Computed values

NaNbS2 (space group P63/mmc), (10-14) surface, ending in S over S by r²SCAN => direction-averaged surface stress (tensile positive) 0.7 N/m
AgCrBr4 (space group P2/m) by HSE => calculated monolayer bandgap Eg 1.58 eV
beta-trisilicon tetranitride, Hf-for-Si substitution complexed with Si on the N site (Hf_Si–Si_N) by HSE (remark: Hf_Si–Si_N(+4) may not be converged; shallow levels aren't counted) => maximum stable charge 4 e
La3GaO6 (space group Cmc21), La interstitial (La_i), under the most favorable growth conditions for the defect by r2SCAN with HSE06 band edges => ΔHf (EF = E_VBM + Eg/2) 3.39 eV
Sr2Zr3O8 (space group C2/m), interstitial Zr by r2SCAN with HSE06 band edges => no. of unpaired e⁻ (charge +4) 0.00, no. of unpaired e⁻ (charge +3) 1, no. of unpaired e⁻ (charge +2) 0.00, no. of unpaired e⁻ (charge 0) 2, no. of unpaired e⁻ (charge -1) 1
Y3Mg2RhIr2In(011) surface (space group Amm2), Ir-terminated, with Y beneath by r²SCAN => work function 3.63 eV
BaZn3V2O8(OH)2 (space group R-3m), H vacancy, in the growth that favours it most by r2SCAN with HSE06 band edges (remark: further charges may be stable; By its imaginary polar vibration the perfect crystal would distort at 0 K, and these numbers are for the undistorted form) => ΔHf (EF = E_VBM + Eg/2) 0.80 eV
trizinc diarsenate(001) surface (space group P21/c), terminated by a half-occupied layer of Zn, with O beneath, from the bulk band edges by r²SCAN => EA 4.32 eV